Calculations on the reaction O-[C3H9Si]* + Ru(EtCp)2 → O-Ru(EtCp)* + [C3H9Si]EtCp (Ru(EtCp)2 = bis(ethylcyclopentadienyl)ruthenium) at a full inhibitor layer of (dimethylamino)trimethylsilane (bound by SiMe3(NMe2) + H* → SiC3H9* + C2H7N; 2.5 per nm²) on α-cristobalite SiO2(101) with 4.9 single silanols per nm² (1.63 nm² cell) with HSE06-D3(BJ)//r²SCAN+rVV10 (remark: not checked against measurements; from a constrained structure, not a true saddle) yield an energy of the transition state with respect to the separated reactants of 4.68 eV and an activation energy from the adsorbed state of 5.36 eV. With r²SCAN+rVV10, we obtain for the reaction [C2H3O2]* + Ru(chd)(CO)3 → [C2H3O2]Ru(chd)(CO)2* + CO (Ru(chd)(CO)3 = tricarbonyl(1,3-cyclohexadiene)ruthenium) at a full inhibitor layer of acetic acid (bound by AcOH + NH2* → C2H3O2* + NH3; 4.3 per nm²), less one molecule per cell, on amorphous Si3N4 with 4.3 NH2 and 4.3 NH per nm² (1.16 nm² cell) (remark: not checked against measurements; from a constrained structure, not a true saddle; its edge-sharing tetrahedra may be unusually reactive; one patch of a glass that a learned potential made; the slab has a lower form) an energy of the transition state with respect to the separated reactants of 1.12 eV and an activation energy from the adsorbed state of 1.92 eV. Calculations on the reaction [C6H5S]* + MoCl5 → Cl* + [C6H5S]MoCl4 at a full inhibitor layer of benzenethiol (bound by PhSH + OH* → C6H5S* + H2O; 2.7 per nm²), less one molecule per cell, on a-Al2O3 slab with 7.2 surface OH per nm² (lateral cell area: 1.11 nm²) with rev-vdW-DF2//r²SCAN+rVV10 (remark: not checked against measurements; an unconfirmed saddle; one patch of a glass that a learned potential made; the slab has a lower form) yield an energy of the transition state with respect to the separated reactants of -0.93 eV and an activation energy from the adsorbed state of 0.61 eV. With optB88-vdW//r²SCAN+rVV10, we obtain for the reaction Hf(NEtMe)4 → Hf(NEtMe)3* + NEtMe* (Hf(NEtMe)4 = tetrakis(ethylmethylamido)hafnium) at a full inhibitor layer of acetylacetone (enol) (bound by Hacac → C5H7O2* + ½ H2; 2.5 per nm²) on clean Ru(0001) surface (lateral cell area: 1.57 nm²) (remark: not checked against measurements; the inhibitors move aside, over an unknown barrier) an energy of the transition state with respect to the separated reactants of 0.73 eV, an activation energy from the adsorbed state of 2.15 eV, a ΔE_TS = E_TS(with inhibitor) − E_TS(without inhibitor), best site on each surface of 3.04 eV and a reaction energy with the products still adsorbed, referenced to the separated reactants of -1.17 eV. Calculations on the reaction Hf(NMe2)4 → Hf(NMe2)3* + NMe2* (Hf(NMe2)4 = tetrakis(dimethylamido)hafnium) at a full inhibitor layer of diethyl sulfide (bound by Et2S → C2H5S* + C2H5*; 2.7 per nm²), less one molecule per cell, on bare W(110) (1.48 nm² cell) with rev-vdW-DF2//r²SCAN+rVV10 (remark: not checked against measurements; from a constrained structure, not a true saddle; the inhibitors move aside, over an unknown barrier; the top may be a constrained point on the way into the layer) yield an energy of the transition state with respect to the separated reactants of 0.18 eV and a ΔE_TS = E_TS(with inhibitor) − E_TS(without inhibitor), best site on each surface of 3.18 eV. With r²SCAN+rVV10, we obtain for the reaction Ru(EtCp)2 → C14H17Ru* + H* (by C-H scission; Ru(EtCp)2 = bis(ethylcyclopentadienyl)ruthenium) at a full inhibitor layer of HCOOH (bound by HCOOH → CHO2* + ½ H2; 6.7 per nm²) on clean Cu(111) surface (lateral cell area: 1.48 nm²) (remark: not checked against measurements; an unconfirmed saddle; the inhibitors move aside, over an unknown barrier) an energy of the transition state with respect to the separated reactants of 1.68 eV, an activation energy from the adsorbed state of 2.66 eV and a ΔE_TS = E_TS(with inhibitor) − E_TS(without inhibitor), best site on each surface of 1.72 eV. With ωB97M-V//r²SCAN+rVV10, we obtain for the reaction O-H* + Hf(MeCp)2Me(OMe) → O-Hf(MeCp)2(OMe)* + CH4 (Hf(MeCp)2Me(OMe) = methoxo(methyl)bis(methylcyclopentadienyl)hafnium) at a full inhibitor layer of butanethiol (bound by BuSH + OH* → C4H9S* + H2O; 3.3 per nm²) on amorphous HfO2 with 6.7 OH per nm² (1.19 nm² cell) (remark: not checked against measurements; a surface atom is drawn up, over an unknown barrier; an unconfirmed saddle; one patch of a glass that a learned potential made) an energy of the transition state with respect to the separated reactants of 1.56 eV, an activation energy from the adsorbed state of 2.81 eV and a ΔE_TS = E_TS(with inhibitor) − E_TS(without inhibitor), best site on each surface of 2.05 eV.